Simulation summary

We ran HSE06 on r2SCAN geometries on SiGe (space group F-43m) doped with 7.3×10²⁰ cm⁻³ Se occupying 3.12% of the Si sublattice (ordered alloy host, periodically repeated neutral impurities of -43m point symmetry, r2SCAN lattice of the dopant-free host, spin-orbit coupling not included) (remark: not checked against measurements; its carriers are neither clearly free nor bound) and found that its calculated energy gap between the highest occupied and lowest unoccupied bands of the doped cell on the k-point mesh is 0.161 eV.

When a Cl atom (bonded to S; accepting an H bond from O; one of 2 alike) of intact adsorbed SOCl2 on amorphous HfO$_2$ with 6.7 OH groups/nm² (surface concentration Γ = 0.84 nm⁻²) is calculated with PBEsol ΔSCF on r2SCAN+rVV10 geometries (remark: not checked against measurements; one small patch, and a learned potential made the glass; at best metastable, as a reacted form is lower; less sure, as electrons probably drifted into a level that the hole pulls down), the Cl 2p3/2 binding energy minus that of Cl bonded to S in gaseous SOCl$_2$ is -2.04 eV.

When the second intermediate in the aqueous cleavage of the Sc-O bond of Sc(OH)2(H2O)-OSi(OH)3 (a cluster model of a silicate of Sc) by F⁻ (3 further explicit waters, etchant at 1 mol/L, a path on which the metal first binds the new group; at this point: with the bond whole and a new group other than water on the metal) is calculated with ωB97M-V/SMD//B3LYP-D4, the Wiberg bond index of the Sc–O bond to the leaving group is 0.22, the charge of the central Sc in Knizia's intrinsic atomic orbital scheme is 1.36 e, the charge of the departing O atom in the intrinsic atomic orbital basis is -0.89 e and the Sc-F Wiberg bond order (new bond) is 0.64.

We ran PBEsol (partly with r2SCAN force constants) + T-matrix and Boltzmann transport on the N$_{Se}$ defect in zinc-blende ZnSe in F-43m, #216 (charge -1, defect conc. 1E20 cm-3, w/o free-carrier scattering) (remark: the same calculation in r2SCAN missed its lab check on dopants that give free carriers) and found that its lattice thermal conductivity at 300 K with defect scattering from the mass difference only is 16.7 W/(m K).

We ran DD-PBE0 on HSE06 geometries on Ga on Si's site next to interstitial Cu in α-quartz SiO2 in P3221 (charge -1, spin 1/2, about C1 symmetry, nucleus: Cu with 2 O at 1.96 to 2.29 Å and 1 Si at 2.34 Å, part of the defect and with the most spin) (remark: this charge is never the stable one) and found that its spin-up minus spin-down electron count in the atom's Voronoi cell is 0.345 electrons.

We ran PBEsol ΔSCF on r2SCAN+rVV10 geometries on a surface Cu atom (bonded to 9 Cu, and to C of the adsorbate; 0.1 Å above the adsorbate-free surface's top heavy atom; one of 3 alike) beside the adsorbed product of the step InMe3 → InMe2* + Me* on adsorbate-free Cu(111) (surface concentration Γ = 1.14 nm⁻²) (remark: its lab check passed, but had no case like this; the product may have lower forms) and found that its E$_B$(Cu 2p3/2) (E$_F$ = 0, calibrated to one experimental line) is 932.65 eV and its Cu 2p3/2 chemical shift referenced to the substrate's own Cu 2p3/2 line is -0.16 eV.

We ran r2SCAN on interstitial H in amorphous In-Si oxide (In:Si = 5:1) (charge -1, as a hydroxyl whose O is bonded to In at 2.12 Å, In at 2.20 Å, with the next O 1.78 Å from H) (remark: a learned potential made the glass; this method's wavenumbers just missed their lab check) and found that its harmonic ν(O-H) is 3420 cm^-1, its O–H bond distance is 0.979 Å and its Bader net charge on hydrogen is 0.60 e.

When gaseous Rh(CH3C(O)O)F5 is calculated with ωB97M-V//ωB97X-D3(BJ) (remark: the doublet is spin-contaminated, so the true gap may be twice this), the energy of the S = 1/2 state relative to the S = 3/2 state is 4.2 kJ/mol.

When Al on Ti's site next to a vacancy of O in tetragonal SrTiO3 in I4/mcm (charge +2, spin 1/2, on the O site with 4 Sr and 2 Ti at a mean 2.49 Å, about C1 symmetry, nucleus: Al with 5 O at 1.78 to 1.85 Å, part of the defect, 1.84 Å from the atom with the most spin) is calculated with DD-PBE0 on HSE06 geometries (remark: some of the distortion may be the host's own), the e²qQ/h of ²⁷Al is 5.43 MHz and the spin-up minus spin-down electron count in the atom's Voronoi cell is -0.013 electrons.

When near-interface Al vacancy in Al$_2$O$_3$/Al$_{0.25}$Ga$_{0.75}$N(0001) (0.8 Å into the Al0.25Ga0.75N from interface 1, the Ga face, (0001), of Al0.25Ga0.75N against Al2O3, at a site bonded to 3 N + 1 O, Fermi level at the VBM of Al0.25Ga0.75N, against fcc Al) is calculated with HISS (remark: one site in one model; the defect moves or rebonds away from this site; includes a wider rearrangement of the stack; not converged with the cell's size; a hybrid's energy for a metal is a doubtful reference; not checked against measurements), the defect formation energy E$_f$ for q = +4 is 2.35 eV and the defect formation energy E$_f$ for q = +3 is 3.19 eV.

We ran RPBE//r2SCAN+rVV10 on the reaction O(surface) + F2(g) → 2 F(surface) + 1/2 O2(g) on initially bare α-Al2O3(1-102), after replacing 6.6 O per nm² by 2 F each (1.22 nm² cell) (remark: not checked against measurements; a rebuilt layer, which a real surface needn't reach) and found that its mean reaction energy between zero coverage and this coverage is -4.85 eV.

We ran ωB97M-V//r2SCAN+rVV10 on the ligand transfer F* + Si(CH3)3(OCH3) → OCH3* + SiF(CH3)3, which hands OCH3 to a top Li atom (originally bonded to 5 F) on (100) LiF (surface area of 1.18 nm² per cell) (remark: r2SCAN+rVV10 missed its lab check on barriers; a lower path may exist; a surface atom is also pulled from its site) and found that its reaction barrier with respect to the adsorbed reactant is 2.26 eV, its saddle-point energy relative to the separated reactants is 1.70 eV and its reverse reaction barrier with the products still adsorbed is 0.16 eV.

We ran r2SCAN+rVV10 on atomic N adsorbed on hydroxylated monoclinic ZrO2(-111), with 2.3 terminal OH, 2.3 bridging OH and 2.3 H2O per nm² (coverage 0.75 per nm², reacted: NOH2 (with H2O from the surface, on Zr)) (remark: not checked against measurements; other products may be lower) and found that its E$_{ads}$ for reactive adsorption from the gas phase (negative if exothermic) is -1.92 eV.

We ran rev-vdW-DF2 on the band of the symmetric C-H stretch of CH3 bonded to N (the higher in wavenumber of 2 such; 2 modes per cell) at the reacting site after the step Hf(NEtMe)4 → Hf(NEtMe)3* + NEtMe* on clean (100) face of germanium with p(2×2)-ordered buckled dimers (in-plane cell area of 1.3 nm²) (remark: the product may have lower forms) and found that its average length of the stretching bonds is 1.106 Å.

We ran r2SCAN+rVV10 on the band of the Si-O stretch of O bonded to Hf and Si (mixed with the Hf-O stretch of O bonded to Hf and Si; one mode per cell) at the reacting site after the step O-H* + HfCl4 → O-HfCl3* + HCl on β-Si$_3$N$_4$(0001) with surface densities of 6.0 nm⁻² for OH and 6.0 nm⁻² for NH (in-plane cell area of 1.5 nm²) (remark: not checked against measurements; the product may have lower forms) and found that its IR intensity per cell with the field normal to the surface is 340 km/mol.

When a surface Al atom (bonded to H and 9 Al; 0.2 Å above the adsorbate-free surface's top heavy atom) beside the adsorbed product of the step NH2* → NH* + H* (earlier: NH2 is adsorbed alone) on adsorbate-free Al(111) (surface concentration Γ = 0.91 nm⁻²) is calculated with r2SCAN ΔSCF on r2SCAN+rVV10 geometries (remark: its lab check passed, but had no case like this; the product may have lower forms), the E$_B$(Al 2p3/2) (E$_F$ = 0, calibrated to one experimental line) is 72.43 eV, the Al 2p3/2 chemical shift referenced to the substrate's own Al 2p3/2 line is -0.22 eV, the Al 2p3/2 core-level shift excluding final-state screening, relative to the same line of the substrate is -0.33 eV and the Al 2p3/2 final-state shift vs. the substrate line is 0.11 eV.

We ran RPBE//r2SCAN+rVV10 on the reaction H(surface) + 1/2 Br2(g) → Br(surface) + 1/2 H2(g) on Br-for-H exchanged 4H-SiC(000-1) (6.1 per nm²) starting from one H on every top C (surface area of 0.98 nm² per cell) (remark: r2SCAN+rVV10 missed its lab check on metals; on the hexagonally stacked one of this polytype's two terraces) and found that its mean reaction energy between zero coverage and this coverage is 0.72 eV.

When Co substituting for Al at the Σ9 (221)[1-10] symmetric tilt grain boundary in CsCl-type RuAl (one solute atom per 0.80 nm²) is calculated with RPBE (remark: not checked against measurements), the energy change on moving the solute from a substitutional site in bulk RuAl to the most stable segregation site is -0.44 eV.

We ran r2SCAN on a Zn atom (bonded to 4 O at 1.96 to 2.04 Å) (the lower in coupling of 2 such) in amorphous In-Zn oxide (In:Zn = 1:5) (defect-free, quenched sample 3) (remark: such values missed their lab check; a learned potential made the glass) and found that its ⁶⁷Zn quadrupolar coupling constant C_Q is -17.2 MHz and its η$_Q$ is 0.59.

We ran rev-vdW-DF2 on the transition state for diffusion of F into the Ni/Si-terminated NiSi(111) surface (axes b < a < c, the most weakly bound atom of an adsorbed layer of 5.2 F atoms/nm² (4 per cell), with the others left on the surface, between its most stable site up to 2.15 Å deep and that 2.15 to 4.3 Å deep) and found that its F z-coordinate relative to the top atoms of the clean slab (positive towards vacuum) is -3.07 Å, its distance between F and the closest Si atom is 1.71 Å, its distance between F and the closest Ni atom is 1.90 Å and its nearest-neighbor F–F distance between this atom and the rest of the layer is 4.96 Å.

When O$_{C}$-S$_{C}$ in diamond (carbon) (lowest formation energy configuration for each q) is calculated with HSE06, the (+2/+1) charge transition level above the VBM at -1.5% hydrostatic volume change is 1.351 eV, the (+2/+1) charge transition level above the VBM at +1.5% hydrostatic volume change is 1.239 eV, the (+2/+1) transition level above the valence band maximum under -2% biaxial (001) in-plane strain, for the lowest-energy orientation is 0.872 eV, the (+2/+1) transition level above the valence band maximum under +2% biaxial (001) in-plane strain, for the lowest-energy orientation is 0.715 eV, the CTL (+2/+1) from the valence band edge at -1% strain, [110] uniaxial loading, most favourable orientation is 1.206 eV and the CTL (+2/+1) from the valence band edge at +1% strain, [110] uniaxial loading, most favourable orientation is 1.218 eV.

We ran r2SCAN on an O atom (bonded to 3 In and 1 Zn; 3.17 Å from the defect) at an O vacancy holding two H (charge 0; as two H on metals; the missing O was bonded to 4 In; nearest metals In at 2.1 Å, In at 2.3 Å, In at 2.4 Å, In at 2.8 Å and Zn at 3.7 Å) in amorphous indium zinc oxide with an atomic In:Zn ratio of 2:1 (remark: such values missed their lab check; a learned potential made the glass) and found that its ¹⁷O quadrupole coupling constant (C_Q) is -1.95 MHz and its η$_Q$ is 0.75.

When an O atom (bonded to 2 Ge at 1.76 Å with an angle of 136°; 3.5 Å from the defect's centre; 0.9 Å into the amorphous GeO2 from the interface) at a Ge dangling bond (backed by three Ge) (charge 0; spin moment 1 μB; 1.5 Å into the Ge from the interface) in a stack of Ge(001) with an overlayer of GeO$_2$ is calculated with HSE06 ΔSCF (remark: atoms' shifts narrowly missed their lab check; one small model of the interface; the mean of any spin-split line), the O 1s BE shift vs. the same atom without the defect is -0.06 eV.

We ran rev-vdW-DF2 on dissociation of adsorbed Ir(C$_2$H$_4$) into adsorbed Ir and adsorbed C$_2$H$_4$ on Al/Ir-terminated IrAl(110) precovered with 5.9 AlCl/nm² (in-plane cell area 1.02 nm²) (remark: this method missed its lab check on clean surfaces' barriers; the layer rearranges into a higher form than its reference, and a lower one may exist; only an estimate, as no saddle converged) and found that its forward activation barrier from the adsorbed reactant is 2.06 eV.

We ran G0W0@ωB97X-D3(BJ)//ωB97X-D3(BJ) on gaseous Mg(EtCp)2 (name: bis(ethylcyclopentadienyl)magnesium) and found that its binding energy of occupied level 1, counted from the highest, with levels of like energy grouped is 8.0 eV.

We ran r2SCAN on cleavage along a (001) plane doped with O at Si sites in tetragonal moly disilicide in I4/mmm, #139 (C11b, O areal density 2.44 atoms/nm², i.e. 1 per 4 primitive cells of the cleavage plane, no net charge, cleavage between layers separated by 1.33 Å, symmetric Si termination) and found that its rigid decohesion energy at an opening of 2.2 Å is 3.871 J/m² and its unrelaxed W$_{sep}$ at large separation is 4.174 J/m².

When the reaction Ga-O + CH3OH → Ga-OCH3 + H-O of one molecule with one Ga-O bond in InGaZnO$_4$ in the amorphous state (at the bond with the lowest-energy activated complex found) is calculated with PBE0-D3(BJ) on r2SCAN+rVV10 geometries (remark: barely checked against measurements; a learned potential made the glass; probably about 0.2 eV too low, to judge by coupled cluster on molecules; the search is unsure in glasses with a metal; the molecule may have easier ways to react; includes the molecule's move from another atom, where it may react more easily), the transition-state energy above the molecule's lowest state beside the bond is 0.24 eV.

We ran rev-vdW-DF2 on the surface reaction Ir(acac)3(ads) → Ir(acac)2(ads) + acac(ads) on Ir(211) at an initial B coverage of 2.2 nm⁻² (1.82 nm² cell, acac: acetylacetonate) (remark: this method missed its lab check on clean surfaces' barriers; DFT didn't follow the whole path) and found that its forward activation barrier from the adsorbed reactant is 0.67 eV and its E$_a$,app (from the gas-phase reactant) is -2.32 eV.

When the short-circuited Al/BaTiO$_3$/Al heterostructure (tetragonal P4mm film, all layers (001)-oriented) (16 cation planes thick, ending in TiO2 below and BaO above, fcc Al strained to fit the film, started as one domain, polarized away from the top interface) is calculated with PBEsol on r2SCAN+rVV10 geometries (remark: the same calculation in HSE06 missed its lab check; an electrode reconstructed; carriers spilled into the film in r2SCAN+rVV10, so barriers and fields reflect a pinned band edge, not the interface), the electron Schottky barrier height with polarization pointing away from the interface is -0.44 eV, the φ$_{Bn}$ at the interface where P points from the film into the electrode is -0.14 eV, the Schottky barrier for holes Φ$_{Bp}$ (P away from the contact) is 2.25 eV and the p-type Schottky barrier with polarisation pointing towards the interface is 1.96 eV.

When interstitial O near the interface of SiO$_2$ on the polar faces of 4H-SiC (0.3 Å into 4H-SiC from interface 1, Si face (0001) of 4H-SiC against SiO$_2$, bonded to 1 C + 1 Si at charge 0 and to 2 Si at charge -2) is calculated with HSE06 (remark: one site in one model; one charge is only metastable; its rebonding leaves an atom further out short of a bond; this method missed its lab check; includes rebonding), the optical transition level for charge -1 → 0 above E$_V$ of 4H-SiC is 0.07 eV, the E$_{relax}$ after vertical transition (-1 → 0) is 3.29 eV and the ΔQ (0/-1) is 10.1 amu^½ Å.

We ran optB88-vdW//rev-vdW-DF2 on SiHCl$_3$(ad) → SiCl$_3$(ad) + H(ad) on Co/Si-terminated CoSi(100) precovered with 13.7 × 10¹⁴ Si atoms/cm² (in-plane cell area 1.17 nm²) (remark: the same calculation in rev-vdW-DF2 missed its lab check on clean surfaces' barriers; it binds differently on the clean surface; the clean surface's value is doubtful) and found that its ΔE$_{TS}$ relative to the clean surface (gas-phase reference for both) is 1.25 eV.

We ran r2SCAN with HSE06 band edges on the Pt$_{Si}$ defect in tetragonal hafnium(IV) silicate in I4$_1$/amd, #141 (remark: spin-orbit coupling matters here, and is left out; less sure for a partly filled d or f shell; an unsure finite-size correction; the host's gap may be too narrow) and found that its (4-/2-) charge transition level above the VBM is 5.02 eV and its (4-/2-) charge transition level below the CBM is 2.23 eV.